Formula & Space group & Functional & Theoretical band gap [eV] \\
\hline
CeZnAsO & P4/nmm, #129 & HSE06 & 1.25 \\
RbK₂BiCl₆ & R3, #146 & r2SCAN+rVV10 & 4.65 \\
Ba₃Sr₃InGa₂ & P6̄2m, #189 & r2SCAN & 0.00 \\
TlUTe₂Br & P2₁/m, #11 & HSE06 & 1.42 \\
Na2Fe(HPO3)2 & Pnma & HSE06 & 4.10 \\
Cu₂ScO₄ & I4₁/a, #88 & HSE06 & 1.76 \\
Ca₄Ti₄O₁₁ & Pm, #6 & HSE06 & 0.91 \\
Ge₂OF₄ & Cc, #9 & HSE06 & 5.15 \\
C₁₀H₈N₆Se₂Zn & Cmce, #64 & HSE06 & 3.03 \\
Fr₂KTlCl₆ & Fm3̄m, #225 & HSE06 & 3.73 \\
Na2CuCl4 & C2/m & HSE06 & 3.01 \\
Y6ZnTe3S2 & C2/m & HSE06 & 0.00 \\